ωB97M-V//ωB97X-D3(BJ) gives gaseous IrO2 (name: iridium dioxide) an Ir 6s contribution to the orbital from which the electron is removed in vertical ionisation of 53 %, an Ir 5d contribution to the orbital from which the electron is removed in vertical ionisation of 31 %, an O 2p contribution to the orbital from which the electron is removed in vertical ionisation of 15 % and a r_rms (ionized orbital, vertical ionization) of 1.4 Å.
ωB97M-V//ωB97X-D3(BJ) predicts that gaseous IrOF (name: fluorooxoiridium) has an Ir 6s contribution to the orbital from which the electron is removed in vertical ionisation of 53 %, an Ir 5d contribution to the orbital from which the electron is removed in vertical ionisation of 35 %, an O 2p contribution to the orbital from which the electron is removed in vertical ionisation of 10 % and a r_rms (ionized orbital, vertical ionization) of 1.4 Å.
ωB97M-V//ωB97X-D3(BJ) predicts that gaseous IrF (name: iridium monofluoride) has an Ir 6s contribution to the orbital from which the electron is removed in vertical ionisation of 54 %, an Ir 5d contribution to the orbital from which the electron is removed in vertical ionisation of 43 % and a r_rms (ionized orbital, vertical ionization) of 1.4 Å.